- monoclinic Ni2Pt2TiSi3 in P2: HSE06 calculated band gap 0.0 eV
- monoclinic ordered Cd0.75Hg0.25Se in Pm, substitutional Au on the Cd site (site 1 of 3), sublattice concentration 1/12: r2SCAN calculated widest gap near the Fermi level 0.321 eV, calculated gap between filled and empty levels 0.000 eV
- monoclinic Ti2MnTe6 in C2/m, 2D form, 2 monolayers: rVV10 density of states within about 0.2 eV of the Fermi level 0.490 states/eV per atom, spin polarisation near the Fermi level -7.40 %, largest spin moment on one atom 2.965 μB
- rhombohedral AgNiPd3Sn in R3m: PET-OMat-S (machine-learned potential) volume 17 Å³/atom
- Cu8GaAl2 in P-1: r2SCAN lattice constant a 3.718 Å, lattice constant b 5.837 Å, lattice constant c 6.742 Å, density 7.827 g/cm³, mean distance to the nearest neighbour 2.525 Å, shortest distance between two atoms 2.503 Å
- La8SnSb3Te4 in R-3m, neutral B interstitial, 32-atom cell: PBEsol density of states within about 0.4 eV of the Fermi level 0.427 states/eV per atom
- Cs2NiH4 in I4/mmm: LDA (remark: without LO-TO splitting) highest zone-center phonon frequency 1913 cm-1
- (100)-oriented tetragonal LaIrAl3 surface in I4mm, 4.3-Å-thick slab: LDA (VWN) density of states within about 0.2 eV of the Fermi level 0.689 states/eV per atom
- monoclinic ordered ScTa0.75Nb0.25O4 in C2: HSE06 onset of strong absorption (10 per μm) 5.473 eV, reflectance at 589 nm 13.40 %, refractive index at 589 nm 2.155, extinction coefficient at 589 nm 0.000, refractive index at 193 nm 3.017, extinction coefficient at 193 nm 0.924
- Th2S2SeH2, substitutional Te on the Se site in a sheet, sublattice concentration 1/4: LDA (VWN) calculated widest gap near the Fermi level 2.604 eV, calculated gap between filled and empty levels 2.604 eV
- (11-20)-oriented hexagonal RuPt surface in P-6m2, 6.9-Å-thick slab: rMS-RPBEl surface energy 2.5 J/m2
- TaRhCuGa in F-43m, (110) surface, 6.5 Å film: r2SCAN mean distance to the nearest neighbour 2.547 Å, distance between the film's outermost nuclei 4.832 Å, shortest distance between two atoms 2.478 Å
- cubic SiC2N4 in Pn-3m, substitutional Ag on the Si site, sublattice concentration 1/4: PBEsol net spin moment of the cell 0.926 μB, largest spin moment on one atom 0.066 μB
- tetragonal TiW4Si10 in I4/mmm, substitutional Al on the Si site (site 5 of 5), 10% Al doping: r2SCAN+SOC density of states within about 0.4 eV of the Fermi level 0.260 states/eV per atom
- cubic RhPdNiAl in F-43m: r2SCAN lattice constant a 5.941 Å
- monoclinic TlHF2 in C2/m: WC (remark: doubtful) hole mass (harmonic mean over directions) 3.085 m_e
- (100)-oriented tetragonal BaRhPtIn2 surface in P4/nmm, 4.6-Å-thick slab: HSE06 (remark: doubtful: it includes the strain energy of another functional's geometry) surface energy 0.8 J/m2
- (110)-oriented orthorhombic Mg2ZnS2Se surface in Cmc21, 6.0-Å-thick slab: HSE06 mean distance to the nearest neighbour 2.340 Å, distance between the film's outermost nuclei 4.452 Å, shortest distance between two atoms 2.256 Å
- (110)-oriented tetragonal Ag2Cu7 surface in I4/mmm, 5.8-Å-thick slab: HSE06 work function 4.4 eV
- tetragonal HfRhCoIn in I-4m2: r2SCAN density of states within about 0.4 eV of the Fermi level 0.311 states/eV per atom, largest spin moment on one atom 1.508 μB
- SrPtIn, thin (001)-oriented layer, film thickness ~14 Å, plane indexed on the ordered lattice, Ni replacing the outermost Pt atoms: HISS density of states within about 0.2 eV of the Fermi level 0.420 states/eV per atom
- rhombohedral V2CGe in R3m: HSE06 density of states within about 0.4 eV of the Fermi level 0.438 states/eV per atom
- (11-20)-oriented rhombohedral CdAl4As4Se surface in R3m, 8.1-Å-thick slab: LDA (remark: doubtful: it includes the strain energy of another functional's geometry) surface energy 0.8 J/m2
- Hf3CP in Cmcm: PET-OMAD-S (machine-learned potential) bulk modulus 170 GPa